Calculated properties

* single Ir atom adsorbed on Cu(111) at a biaxial strain of −3%: DFT-PBEsol (remark: the same calculation in r2SCAN+rVV10 missed its lab check on metal adatoms) adsorption energy relative to the free atom (negative = bound) -4.919 eV
* single Co adatom on Sn-substituted Ru(0001) (Sn in 1/4 of the top layer): r2SCAN+rVV10 (remark: this method missed its lab check on metal adatoms; the slab's magnetism may be an artefact; the added element's arrangement is assumed) adsorption energy relative to the free atom (negative = bound) -3.662 eV
* single Cu adatom on Au-substituted Ta(110) (Au in 1/4 of the top layer): DFT-PBEsol (remark: the same calculation in r2SCAN+rVV10 missed its lab check on metal adatoms; the added element's arrangement is assumed) adsorption energy relative to the free atom (negative = bound) -3.736 eV
* single Ru adatom on the Mo(211) surface: RPBE (remark: the same calculation in r2SCAN+rVV10 missed its lab check on metal adatoms) adsorption energy relative to the free atom (negative = bound) -5.790 eV
* Co adatom (single) on Co(0001), top layer Co_3Ag in composition: RPBE (remark: the same calculation in r2SCAN+rVV10 missed its lab check on metal adatoms; the added element's arrangement is assumed) adsorption energy relative to the free atom (negative = bound) -3.723 eV
* single Mn adatom on the Ir(111) surface: r2SCAN+rVV10 (remark: this method missed its lab check on metal adatoms) adsorption energy relative to the free atom (negative = bound) -3.951 eV
* a single N adatom on Ti(0001): DFT-PBEsol (remark: not checked against measurements; the program warned about an electronic state) adsorption energy relative to the free atom (negative = bound) -8.556 eV
* a single Cu adatom on one layer of pseudomorphic Ag on Pt(111): RPBE (remark: the same calculation in r2SCAN+rVV10 missed its lab check on metal adatoms; the added element's arrangement is assumed) adsorption energy relative to the free atom (negative = bound) -2.072 eV
* single Al atom adsorbed on the bare (001) surface of W₂N in the tetragonal β-Mo₂N structure: RPBE (remark: the same calculation in r2SCAN+rVV10 missed its lab check on metal adatoms; the surface is metastable, as it has a lower form) adsorption energy relative to the free atom (negative = bound) -3.631 eV
* a single Cu adatom on monolayer WSe2: rev-vdW-DF2 (remark: the same calculation in r2SCAN+rVV10 missed its lab check on metal adatoms) adsorption energy relative to the free atom (negative = bound) -1.009 eV
* single Cr atom adsorbed on the bare Ta-terminated θ-TaN(0001) surface: r2SCAN+rVV10 (remark: this method missed its lab check on metal adatoms; the program warned about an electronic state; the slab's magnetism may be an artefact) adsorption energy relative to the free atom (negative = bound) -3.493 eV
* single Au atom adsorbed on the pristine β-Si₃N₄(0001) surface: DFT-PBEsol (remark: the same calculation in r2SCAN+rVV10 missed its lab check on metal adatoms; the surface is metastable, as it has a lower form) adsorption energy relative to the free atom (negative = bound) -2.853 eV
* single F adatom on the Pd(111) surface: RPBE (remark: not checked against measurements; the slab's magnetism may be an artefact) adsorption energy relative to the free atom (negative = bound) -2.960 eV
* single Cu atom adsorbed on monolayer MoS₂: DFT-PBEsol (remark: the same calculation in r2SCAN+rVV10 missed its lab check on metal adatoms) adsorption energy relative to the free atom (negative = bound) -1.797 eV
* Rh adatom (single) on Rh(111), top layer Rh_3Sn in composition: r2SCAN+rVV10 (remark: this method missed its lab check on metal adatoms; the slab's magnetism may be an artefact; the added element's arrangement is assumed) adsorption energy relative to the free atom (negative = bound) -3.942 eV
* a single Ni adatom on graphene: DFT-PBEsol (remark: the same calculation in r2SCAN+rVV10 missed its lab check on metal adatoms) adsorption energy relative to the free atom (negative = bound) -2.093 eV